First-principles data

We ran HSE06 on r²SCAN geometries on an H that isn't a hydroxyl's at interstitial H (charge 0; with a neutral H atom or a hole on O) in low-density a-InGaZnO4 model with ρ = 4.75 g·cm⁻³ (remark: a learned potential made the glass; such forms are almost never the stable ones; some sites aren't minima in HSE06; most sites ionize in HSE06) and found that its average isotropic ¹H hyperfine coupling constant over 7 sites is 878 MHz, its lowest of 7 site values of the isotropic ¹H hyperfine parameter is 604 MHz, its A_iso(¹H) (maximum of 7 sites) is 1178 MHz and its SD (1σ) of ¹H a_iso over 7 sites is 210 MHz.